Computed values

crystal; symmetry; system; theory; remark; result
the gas-phase dissociative electron attachment e⁻ + BBr3(NHMe2) → BBr2(NHMe2) + Br⁻; -; -; r2SCAN-D4//ωB97X-D3(BJ); not checked against measurements; 0 K thermochemical limit for the reaction 0.63 eV
niobium disilicide; #180; bound P–vacancy pair, with the vacancy on the Nb site,, P at Nb vacancy, 4 Nb and 9 Si neighbours, host Si displaced off lattice sites, vacancy formation included, P from PH3 releasing H2, elemental Nb reference; RPBE on rescaled r2SCAN geometries; not checked against measurements; "E_sol (no ZPE) 4.39 eV; zero-point-corrected dissolution energy (zero-point term from r²SCAN) 4.21 eV"